Compound & Space group & Theory & Result & experimental value \\
\hline
La$_2$Ni$_4$AuSi$_3$ & P$\bar{4}$m2 & r²SCAN & mean Bader basin volume (La) 19.9 Å³; mean Bader basin volume (Ni) 14.4 Å³; mean Bader basin volume (Au) 20.5 Å³; mean Bader basin volume (Si) 16.4 Å³ & - \\
Cs2TbDyS4 & P-3m1 & r²SCAN+rVV10 & electron mass (in the ab plane) 0.47 m_e; electron mass (along c) 0.56 m_e & - \\
BaTeS$_3$ & Pnma & r²SCAN+rVV10 & gap slope with pressure -25.1 meV/GPa; computed gap slope with log volume 0.77 eV; computed least direct gap slope with log volume 0.75 eV; hydrostatic bulk modulus 30.8 GPa & - \\
Np$_2$SnCl$_8$ & C2/m & r²SCAN+rVV10 & sizes of spin moments (with spin-orbit coupling, Np) 3.56 μB; net spin moment (with spin-orbit coupling) 7.76 μB per formula unit & - \\
CaSnSb & Cmcm & r²SCAN+rVV10 & states at Fermi level with spin-orbit coupling 0.43 per eV per atom & - \\
LaBiS & I4/mmm & r²SCAN+rVV10 & nearest neighbours (La–S) 2.86 Å; nearest neighbours (Bi–Bi) 3.03 Å & - \\
FeRhIrGa & F$\bar{4}$3m & r²SCAN & permittivity at 633 nm (ε1) 15; permittivity at 633 nm (ε2) 25 & - \\
Y$_2$NiGeO$_6$ & P2$_1$/c & r²SCAN+U shifted to the HSE06 gap & onset of direct absorption at 1 per μm 5.32 eV; computed onset above band gap 0.34 eV; onset of direct absorption at 10 per μm 5.96 eV; direct absorption at 589 nm 0.00 per μm; efficiency of an ideal solar cell 0.5 μm thick by direct absorption 0.0 % & - \\
PdCu$_5$Ga$_2$ & Pbam & r²SCAN & states at the Fermi level per eV per atom of its element (Pd 4d) 0.27; states at the Fermi level per eV per atom of its element (Cu 3d) 0.11; states at the Fermi level per eV per atom of its element (Ga 4s) 0.069; states at the Fermi level per eV per atom of its element (Ga 4p) 0.53 & - \\
Rb$_3$GaSb$_2$ & Ibam & r²SCAN+rVV10 & volume 40.5 Å³/atom & - \\
Ca$_5$Pt$_2$Ag & I4/mcm & r²SCAN & absorption of a small sphere in water (400 to 700 nm) 36 μm²/μm³; absorption of a small sphere in water (700 to 1350 nm) 6.9 μm²/μm³ & - \\
SbF3 & Ama2 & r²SCAN+rVV10 & energy above hull 0.0 meV/atom; cohesive energy 3.87 eV/atom; density 4.78 g/cm³; formation energy with spin-orbit coupling -2.498 eV/atom & cohesive energy = 3.66 eV per atom (heats of formation), density = 4.38 g/cm³, formation enthalpy = -916 kJ/mol (298 K) \\